Calculated properties

- In<sub>0.1429</sub>Ga<sub>0.1429</sub>Zn<sub>0.1429</sub>O<sub>0.5714</sub> glass, Pt interstitial (Pt<sub>i</sub>): DFT-HSE06 (remark: this method missed its lab check; a learned potential made the glass; only 2 of 6 sites gave a value) standard deviation over sites of the vertical level above valence band (charge +1 to 0) 0.28 eV, standard deviation over sites of the vertical level above valence band (charge -1 to 0) 0.10 eV
- amorphous LaAlO3, Ti on Al's site: DFT-HSE06 (remark: this method missed its lab check; a learned potential made the glass) standard deviation over sites of the vertical level above valence band (charge +1 to 0) 0.35 eV, standard deviation over sites of the vertical level above valence band (charge 0 to +1) 0.22 eV, standard deviation over sites of the vertical level above valence band (charge -1 to 0) 0.20 eV
- Ge<sub>0.3333</sub>O<sub>0.6667</sub> glass, Cu interstitial (Cu<sub>i</sub>): DFT-HSE06 (remark: this method missed its lab check; a learned potential made the glass; often inside a band) standard deviation over sites of the vertical level above valence band (charge +1 to +2) 0.61 eV
- Hf<sub>0.3333</sub>O<sub>0.6667</sub> glass, Sn replacing Hf (Sn<sub>Hf</sub>): DFT-HSE06 (remark: this method missed its lab check; a learned potential made the glass; only 3 of 6 sites gave a value) standard deviation over sites of the vertical level above valence band (charge +1 to 0) 0.64 eV
- N<sub>0.5714</sub>Si<sub>0.4286</sub> glass, Ru interstitial (Ru<sub>i</sub>): DFT-HSE06 (remark: this method missed its lab check in oxides; a learned potential made the glass) standard deviation over sites of the vertical level above valence band (charge +3 to +2) 0.35 eV, standard deviation over sites of the vertical level above valence band (charge +2 to +1) 0.35 eV, standard deviation over sites of the vertical level above valence band (charge +1 to +2) 0.32 eV, standard deviation over sites of the vertical level above valence band (charge +1 to 0) 0.48 eV, standard deviation over sites of the vertical level above valence band (charge 0 to +1) 0.52 eV
- Y<sub>0.4</sub>O<sub>0.6</sub> glass, Co replacing Y (Co<sub>Y</sub>): DFT-HSE06 (remark: this method missed its lab check; a learned potential made the glass; only 2 of 5 sites gave a value) standard deviation over sites of the vertical level above valence band (charge 0 to +1) 0.07 eV, standard deviation over sites of the vertical level above valence band (charge -1 to -2) 0.01 eV
- Ta<sub>0.2857</sub>O<sub>0.7143</sub> glass, O self-interstitial (O<sub>i</sub>): DFT-HSE06 (remark: this method missed its lab check; a learned potential made the glass) standard deviation over sites of the vertical level above valence band (charge +1 to 0) 0.45 eV, standard deviation over sites of the vertical level above valence band (charge -1 to -2) 0.40 eV, standard deviation over sites of the vertical level above valence band (charge -2 to -1) 0.14 eV
- amorphous ZrO2, interstitial Ni: DFT-HSE06 (remark: this method missed its lab check; a learned potential made the glass; only 3 of 6 sites gave a value; often inside a band) standard deviation over sites of the vertical level above valence band (charge +2 to +3) 0.16 eV
- Nb<sub>0.2857</sub>O<sub>0.7143</sub> glass, Ag interstitial (Ag<sub>i</sub>): DFT-HSE06 (remark: this method missed its lab check; a learned potential made the glass; only 3 of 6 sites gave a value; often inside a band) standard deviation over sites of the vertical level above valence band (charge +2 to +3) 0.04 eV
- Al<sub>0.25</sub>Si<sub>0.125</sub>O<sub>0.625</sub> glass, O self-interstitial (O<sub>i</sub>): DFT-HSE06 (remark: this method missed its lab check; a learned potential made the glass; HSE06 spreads holes too much in silica) standard deviation over sites of the vertical level above valence band (charge +1 to 0) 0.78 eV, standard deviation over sites of the vertical level above valence band (charge -1 to -2) 0.60 eV
- Si<sub>0.4</sub>N<sub>0.4</sub>O<sub>0.2</sub> glass, Se replacing N (Se<sub>N</sub>): DFT-HSE06 (remark: this method missed its lab check in oxides; a learned potential made the glass) standard deviation over sites of the vertical level above valence band (charge 0 to -1) 1.21 eV
- Si<sub>0.3636</sub>N<sub>0.1818</sub>O<sub>0.4545</sub> glass, Te replacing Si (Te<sub>Si</sub>): DFT-HSE06 (remark: this method missed its lab check in oxides; a learned potential made the glass; HSE06 spreads holes too much in silica; only 3 of 6 sites gave a value) standard deviation over sites of the vertical level above valence band (charge +1 to 0) 0.10 eV